With r2SCAN ΔSCF, we obtain for a Hf atom (bonded to 6 O at 2.00 to 2.25 Å; bonded to the added O; 2.9 Å into the amorphous HfO2 from the electrode's outer plane) at interstitial O (2.0 Å into the amorphous HfO2 from the electrode's outer plane) in a stack of amorphous layers of HfO2 and SiO2 between TiN(001) contacts with 1.7 × 10¹⁴ cm⁻² of additional oxygen (remark: atoms' shifts narrowly missed their lab check; one small model of the interface; includes a wider rearrangement of the stack; atoms move off their sites; without the defect, a final state screened by an electron from the metal, up to 1 eV under the poorly screened one; a final state screened by an electron from the metal, up to 1 eV under the poorly screened one; the frozen core made Hf's shifts 21% too large in test molecules) a XPS binding-energy shift of Hf 4f from the same atom's defect-free value of 0.12 eV.
Calculations on a surface O atom (bonded to 2 Al, and to Si of the adsorbate; 0.2 Å above the adsorbate-free surface's top heavy atom) beside reacted Si2H6 (split into H5Si2 (on O) and H (on Al)) on clean α-Al2O3(0001) (surface coverage 0.73 nm⁻²) with r2SCAN+rVV10 (remark: other products may be lower) yield a minimum O–Al bond length of 1.89 angstrom, a maximum bond distance r_max(O–Al) of 1.95 angstrom and a surface–adsorbate O–Si bond length of 1.68 angstrom.
Calculations on an In atom (bonded to 4 O at 2.00 to 2.08 Å) in low-density amorphous InGaZnO4 (4.75 g/cm³) (defect-free, melt-quenched sample 1) with HSE06 on r2SCAN geometries (remark: such values missed their lab check, which had only other elements; a learned potential made the glass) yield a ¹¹⁵In quadrupole coupling C_Q (eQV_zz/h) of -293 MHz.
With LAK on r2SCAN geometries, we obtain for an O atom (of a hydroxyl; neighbours Zn at 2.03 Å (which has 4 O), In at 2.29 Å (5 O); H at 0.988 Å; 0.99 Å from the defect) at interstitial H (charge -1; as a hydroxyl; nearest metals In at 2.6 Å, Zn at 2.6 Å, In at 2.7 Å, Zn at 2.7 Å and In at 2.8 Å) in amorphous In-Ga-Zn oxide (In:Ga:Zn = 5:1:6) (remark: such values missed their lab check; a learned potential made the glass; the structure isn't a minimum in HSE06; it may ionize in a larger cell; metals trap two of the electrons, and in HSE06 such forms are almost never as stable as charge +1) an oxygen-17 quadrupolar coupling C_Q of -5.71 MHz and an electric-field-gradient (EFG) asymmetry η of 0.46.
With B3LYP-D4/C-PCM, we obtain for the aqueous cleavage of the Si-N bond of Si(NH2)3-NH2 (a cluster model of silicon nitride) by water (helped by H2PO4⁻) (3 further explicit waters, etchant at 1 mol/L, associative path) (remark: this method missed its lab check; ωB97M-V's Si-N barriers are far below those from measured etch rates) a Gibbs free energy increase at 25 °C between the two points that define the ωB97M-V barrier of 81.3 kJ mol⁻¹.
With DD-RSH-CAM, we obtain for a Zn interstitial defect (Zn_i) in ordered Sc0.125Al0.875N in Cm (ordered alloy) a closest zinc–nitrogen distance, charge state +2 of 1.94 angstrom, a closest zinc–nitrogen distance, charge state 0 of 1.89 angstrom, a closest zinc–nitrogen distance, charge state -1 of 1.83 angstrom and a closest zinc–nitrogen distance, charge state -2 of 1.87 angstrom.
With optB88-vdW//rev-vdW-DF2, we obtain for cyclo[C(CH2CH3)CHCH(O)CHCHCH]* + * → cyclo[C(CHCH3)CHCH(O)CHCHCH]* + H* over Mo(111) (remark: the same calculation in rev-vdW-DF2 missed its lab check) an E_TS − E_IS, with the adsorbed reactant as initial state of 0.19 eV.
Calculations on a wurtzite GaN(0001) film sandwiched between N-terminated ZrN(111) electrodes under short-circuit conditions (thickness 8 cation planes, B1-ZrN strained in plane to the ferroelectric, atomically sharp interfaces, monodomain) with PBEsol on r2SCAN+rVV10 geometries (remark: the same calculation in HSE06 missed its lab check; carriers spilled into the film in r2SCAN+rVV10, so barriers and fields reflect a pinned band edge, not the interface; in GaN, electron barriers came out too high and hole barriers too low) yield a conduction-band offset from the electrode Fermi level (P away from the interface) of -0.56 eV, a φ_Bn at the interface where P points from the film into the electrode of 0.54 eV, a p-type Schottky barrier with polarisation pointing away from the interface of 2.46 eV and a p-type SBH (polarization into the interface) of 1.37 eV.
Calculations on Sn2Sc in I41/amd (r2SCAN-relaxed structure) with LAK + Boltzmann transport with a constant mean free path (remark: not checked against measurements) yield a three-axis-averaged transverse orbital Δρ/ρ(0) at Bℓ = 100 T nm (ℓ the mean free path) of 4.3 %, a three-axis-averaged transverse orbital Δρ/ρ(0) at Bℓ = 1000 T nm (ℓ the mean free path) of 85 %, an orbital Δρ_∥/ρ_0 averaged over three axes at Bℓ = 100 T·nm of 1.8 % and an orbital Δρ_∥/ρ_0 averaged over three axes at Bℓ = 1000 T·nm of 24 %.
With PBEsol, we obtain for wurtzite-type AlN with strontium substituted on 12.5% and tin on 12.5% of the cation sites (relaxed lattice parameters and positions (zero stress), one Al36Sr6Sn6N48 SQS, no configurational averaging) (remark: not checked against measurements) a lattice parameter a of 3.264 angstrom and a unit-cell dimension along the c axis of 5.215 angstrom.
Calculations on an O atom occupying a P lattice site (O_P) in zinc-blende GaP (lowest-energy configuration for each charge state) with r2SCAN (remark: not checked against measurements) yield a lowest eigenvalue of the elastic dipole tensor in charge state +1, with the Fermi level at the VBM (positive for lattice expansion) of -8.5 eV, an elastic dipole tensor, middle principal component, q = +1, E_F at VBM, positive if the defect expands the lattice of -8.5 eV and a largest principal value of the elastic dipole tensor in charge state +1 with the Fermi level at the VBM (positive for lattice expansion) of 0.5 eV.
Calculations on the first transition state in the aqueous oxidation of the Si-H bond of SiH(GeH3)2-H (a cluster model of SiGe) by HO2⁻ (3 further explicit waters, etchant at 1 mol/L, multistep oxidation; at this point: Si-O forms) with ωB97M-V/SMD//B3LYP-D4 yield a Wiberg bond index (WBI) for the Si-H bond to the departing group of 0.94, a charge of the central Si in Knizia's intrinsic atomic orbital scheme of 0.37 e, an intrinsic atomic orbital (IAO) charge of the departing hydrogen of -0.14 e and a Wiberg bond order of the Si–O bond being formed of 0.17.
With HSE06+rVV10 on r2SCAN+rVV10 geometries, we obtain for isolated Ni atom on substrate-free single-layer h-BN with a 21.8° misorientation tilt boundary of pentagons and heptagons having homonuclear N-N bonds (at the site where it settles coming from above, 96 atoms per repeat unit of the sheet) (remark: the cell has a second, opposite boundary) an ε_HOMO relative to E_vac on the atom's side of -5.75 eV and a LUMO level, with the atom-side vacuum level as zero of -2.23 eV.
Calculations on the reaction Hf* + 4 F* + 2 pyridine(g) → Hf vacancy + HfF4(py)2(g) (py = pyridine) at a top Hf atom (originally bonded to 5 F and 1 O) on amorphous HfO2 with 6.7×10¹⁴ F atoms/cm² (1.19 nm² supercell) with RPBE//r2SCAN+rVV10 (remark: not checked against measurements; one patch of a glass that a learned potential made; the surface is metastable, as it has a lower form) yield an overall reaction energy per atom removed of 0.35 eV.
With r2SCAN + Boltzmann transport with electron-phonon scattering, we obtain for ZrTi2Ga4 in I4/mmm (remark: this method missed its lab check) a ρ_ph along the a axis at 295 K of 49.4 μΩ cm, an electrical resistivity due to phonon scattering at 295 K, current along c of 22.2 μΩ cm, a phonon-limited electrical resistivity at 295 K from the direction-averaged conductivity of 35.0 μΩ cm and an electron mean free path at 295 K, ρλ/ρ_ph of 3.79 nm.
With r2SCAN+rVV10, we obtain for the (101) surface of rutile (P42/mnm) TiO2 (with water at a chemical potential of -1.0 eV from a free molecule's energy at 0 K, lowest termination found) (remark: not checked against measurements) a water coverage of 6.0 H2O per nm².